alpha-quartz silicon(IV) oxide, Sn_Si–H_i, ground-state structure at each charge state q | DD-r2SCAN (remark: not checked against measurements) | lowest principal value of the defect elastic dipole, q = +1, Fermi energy at the valence-band maximum (expansion positive): -1.0 eV | second-largest principal value of the elastic dipole tensor P_ij at q = +1 with the Fermi level at the valence band edge (positive sign for expansion): 1.7 eV | largest eigenvalue of the defect force-dipole tensor at charge +1, with the Fermi level at the valence band edge (positive when the defect expands the lattice): 6.0 eV